HSE06 ΔSCF on r2SCAN+rVV10 geometries predicts that an S atom (in C2H5S; bonded to C, and to 2 Zn of the surface) of reacted EtSH (split into C2H5S (on Zn) and H (on O)) on bare, unpassivated amorphous InGaZnO4 (coverage 0.86 per nm²) (remark: its lab check passed, but had no case like this; one small patch, and a learned potential made the glass; other products may be lower) has a core-level S 2p3/2 binding energy (from the vacuum level of the adsorbate-free surface, calibrated to one measured line) of 168.20 eV. DFT (r2SCAN) predicts that an O atom (bonded to 1 In, 2 Ga and 1 Zn; 2.81 Å from the defect) at interstitial H (charge -1; as H on metal; nearest metals Zn at 1.6 Å, In at 1.9 Å, Ga at 2.8 Å, In at 2.9 Å and In at 2.9 Å) in amorphous multicomponent oxide with In, Ga and Zn cations in a mole ratio of 1:2:1 (remark: such values missed their lab check; a learned potential made the glass; usually not the lowest form at this charge; the sign means little, as η is near 1) has a quadrupole coupling C_Q of ¹⁷O of -2.35 MHz and a field-gradient asymmetry η of 0.96. LDA on r2SCAN+rVV10 geometries gives a free-standing (110) film of 8 cation layers cut from cubic (Fm-3m) ZrO2 (with 2 H2O taken up on each face per 36 Å² cell) (remark: the same calculation in r2SCAN+rVV10 missed its lab check; the film left that phase as it relaxed, and what it became depends on the search; rough, as the bare film leaves this phase) an energy change from the bare film (per H2O taken up, negative if favorable) of -1.965 eV. r2SCAN+rVV10 predicts that the reaction MoF6 → MoF5* + F* at a full inhibitor layer of ethanol (bound by EtOH + OH* → C2H5O* + H2O; 3.4 per nm²), less one molecule per cell, on amorphous SiO2 with 4.1 OH per nm² (1.45 nm² cell) (remark: one patch of a glass that a learned potential made; the slab has a lower form) has a reacting Mo-O distance at the transition state of 1.94 Å, a reacting F-Si distance at the transition state of 1.67 Å, a reacting Mo-F distance at the transition state of 2.32 Å and a reacting O-Si distance at the transition state of 2.21 Å. DFT (r2SCAN) predicts that an O atom (bonded to 3 In and 1 Zn; 3.52 Å from the defect) at interstitial H (charge +1; as a hydroxyl; nearest metals In at 2.5 Å, In at 2.5 Å, In at 3.0 Å, In at 3.0 Å and In at 3.0 Å) in amorphous multicomponent oxide with In, Ga and Zn cations in a mole ratio of 5:1:3 (remark: such values missed their lab check; a learned potential made the glass) has a quadrupole coupling C_Q of ¹⁷O of 2.16 MHz and a field-gradient asymmetry η of 0.56. DFT (r2SCAN) predicts that an H atom (neighbours Ga at 1.57 Å (which has 3 O); nearest O at 2.62 and 2.78 Å) at an O vacancy holding one H (charge 0; as H on metal; the missing O was bonded to 1 Ga and 2 Zn; nearest metals Ga at 1.6 Å, Zn at 2.1 Å, Zn at 2.9 Å, Zn at 3.1 Å and Zn at 3.5 Å) in a-GaZnO (Ga:Zn = 1:5) (remark: not checked against measurements; a learned potential made the glass; this form is never the stable one in HSE06) has an isotropic ¹H hyperfine coupling of 21.2 MHz, a principal ¹H hyperfine value (smallest in size) of 18.7 MHz, a principal ¹H hyperfine value (middle in size) of 19.6 MHz and a principal ¹H hyperfine value (largest in size) of 25.4 MHz. LAK predicts that NbOsTe4 (Pmn21, #31) (r2SCAN structure, axes a < b < c) (remark: without dispersion, so weakly bound layers or chains may lie too far apart) has a mean Fermi velocity of 3.01 ×10⁵ m/s. transition-state theory on HSE06-D3(BJ)//r2SCAN+rVV10 gives the reaction [C3H6Cl2Si]H* + RuO4 → [C3H6Cl2Si]ORuO2(OH)* at a full inhibitor layer of trichloro(propyl)silane (bound by Si(nPr)Cl3 + H* → SiC3H7Cl2* + HCl; 2.6 per nm²), less one molecule per cell, on amorphous Si3N4 film surface with NH2 and NH site densities of 4.3 and 4.3 nm⁻², respectively (1.16 nm² cell, gas at 10 Pa) (remark: not checked against measurements; from a constrained structure, not a true saddle; its edge-sharing tetrahedra may be unusually reactive; one patch of a glass that a learned potential made; the product can fall back, so it assumes a further step that takes 1 s; the slab has a lower form; with estimated vibrations) a log10 of the net rate per site in s⁻¹, ignoring competing reactions (150 °C) of 0.3, a log10 of the net rate per site in s⁻¹, ignoring competing reactions (250 °C) of 0.2 and a log10 of the net rate per site in s⁻¹, ignoring competing reactions (350 °C) of 0.1. DFT (PBEsol) gives rocksalt AlN co-doped with 2.08% Zn on the cation sublattice and 2.08% O on the anion sublattice (stress-free, one quasi-random Al47ZnN47O cell) (remark: the same calculation in r2SCAN+rVV10 missed its lab check) an energy relative to the wurtzite phase of 219.9 meV per formula unit. PBEsol on HSE06 geometries predicts that the model's only O atom bonded to two Si in the amorphous HfO2 in a stack of HfO2/SiO2 on Si(001) (model 2) (remark: atoms' shifts narrowly missed their lab check; one small model of the interface; includes this model's interface dipole) has an initial-state O 1s binding-energy shift (relative to the mean line inside the amorphous SiO2 on the channel's upper face) of -0.35 eV. harmonic transition-state theory on RPBE//rev-vdW-DF2 gives Zn(C2H5)* + RuF5* → Zn(C2H5)F* + RuF4* on Ru(0001) (remark: further bonds break past the saddle) a log10 of the forward rate constant in s⁻¹ (200 °C, per site at unit coverages) of 9.1, a log10 of the forward rate constant in s⁻¹ (300 °C, per site at unit coverages) of 9.7, a log10 of the forward rate constant in s⁻¹ (400 °C, per site at unit coverages) of 10.1 and a log10 of the backward rate constant in s⁻¹ (300 °C, per site at unit coverages) of 8.7. RPBE//rev-vdW-DF2 gives the Al/Ir-terminated IrAl(110) surface with adsorbed Al(CH3CH(CH2)CH3)3Cl (remark: the same calculation in rev-vdW-DF2 missed its lab check; a bond is so stretched that an adsorbate may be little more than its pieces) a formation energy (against Al(s), CH4(g), HCl(g) and H2(g)) of 9.44 eV.